Calculated properties

compound & symmetry & case & method & result \\
\hline
Gd3RhZn2 & P4/mmm & - & HSE & bulk modulus K 69 GPa \\
Ba2SrCu3O6 & No. 12 & - & r²SCAN & a 9.313 Å; b-axis lattice constant 5.585 Å; lattice parameter c 6.682 Å; density 6.212 g/cm³; mean distance to the closest neighbouring atom 2.145 Å; ∠(a, c) of the conventional cell 93.38 ° \\
ScAgO2 & No. 194 & biaxially strained by +0.5% in the (0001) plane & PET-OMAD-S (machine-learned potential) & cell volume per atom 14 Å3/atom \\
Cu2ZnSiS3Se & No. 8 & - & r²SCAN+SOC & ΔHf -0.6 eV per atom \\